Simulation summary

| Formula | Case | Theory | Remark | Result |
|---|---|---|---|---|
| bilayer of MoSiGeN4 (N-Si-N-Mo-N-Ge-N from the bottom) on WSi2N4 in AbBcBbA AbBcBbA stacking | sites lettered from the bottom, anions in capitals, strained to a common lattice | HSE06-D3(BJ) on r2SCAN+rVV10 geometries | not checked against measurements | potential step (top vacuum minus bottom vacuum) -583.5 mV |
| bilayer of BiTeBr (Te-Bi-Br from the bottom) in AbC CaB stacking | sites lettered from the bottom, anions in capitals | optB86b-vdW | not checked against measurements | potential step (top vacuum minus bottom vacuum) -1537.2 mV |
| AbC BcA-stacked SnSSe/HfSe₂ heterobilayer with SnSSe on top, ordered Se-Sn-S from the bottom | sites lettered from the bottom, anions in capitals, strained to a common lattice | HSE06-D3(BJ) on r2SCAN+rVV10 geometries | not checked against measurements | potential step (top vacuum minus bottom vacuum) -379.9 mV |
| bilayer of PtSSe (Se-Pt-S from the bottom) on PtS₂ in AbC CaB stacking | sites lettered from the bottom, anions in capitals, strained to a common lattice | HSE06-D3(BJ) on r2SCAN+rVV10 geometries | not checked against measurements | potential step (top vacuum minus bottom vacuum) -748.2 mV |
| parallel bilayer of CdI2-type ZnBr2 on GaSe in AbbA CaB stacking | sites lettered from the bottom, anions in capitals, strained to a common lattice | optB86b-vdW | not checked against measurements | potential step (top vacuum minus bottom vacuum) 95.1 mV; interlayer shear phonon frequency with the layers treated as rigid 13.1 cm^-1; interlayer breathing frequency ωLB in the rigid-layer model 26.2 cm^-1 |
| a bilayer of PtSSe (S-Pt-Se from the bottom) in AbC AcB stacking | sites lettered from the bottom, anions in capitals | rev-vdW-DF2 | not checked against measurements | potential step (top vacuum minus bottom vacuum) 1254.4 mV; interlayer shear phonon frequency with the layers treated as rigid 18.1 cm^-1; interlayer breathing frequency ωLB in the rigid-layer model 28.5 cm^-1 |
| a parallel bilayer of GaSe-type AlSe on SnS2 in AbC CaaC stacking | sites lettered from the bottom, anions in capitals, strained to a common lattice | HSE06-D3(BJ) on r2SCAN+rVV10 geometries | not checked against measurements | potential step (top vacuum minus bottom vacuum) -4.8 mV |
| bilayer of ZrSSe (S-Zr-Se from the bottom) on HfSe₂ in AbC CaB stacking | sites lettered from the bottom, anions in capitals, strained to a common lattice | HSE06-D3(BJ) on r2SCAN+rVV10 geometries | not checked against measurements | potential step (top vacuum minus bottom vacuum) -78.9 mV |
| HfSSe/SnS₂ heterobilayer (HfSSe on top, ordered Se-Hf-S from the bottom) at the midpoint between the AbC AcB and AbC BaC stackings | sites lettered from the bottom, anions in capitals, strained to a common lattice | optB86b-vdW | not checked against measurements | potential step (top vacuum minus bottom vacuum) 38.1 mV |
| antiparallel bilayer of H-WTe2 on SnS2 in AbC AcA stacking | sites lettered from the bottom, anions in capitals, strained to a common lattice | optB86b-vdW | not checked against measurements; rough, as the gap is nearly or fully closed | potential step (top vacuum minus bottom vacuum) 333.8 mV; interlayer shear phonon frequency with the layers treated as rigid 19.7 cm^-1; interlayer breathing frequency ωLB in the rigid-layer model 29.7 cm^-1 |